First-principles data

TeO$_{3}$ [No. 167], +2% axial strain in the [0001] direction
functional: r²SCAN
static dielectric constant κ: 12.9

LiInSSe [No. 24], +3% axial strain in the [100] direction
functional: r²SCAN
static dielectric constant κ: 8.0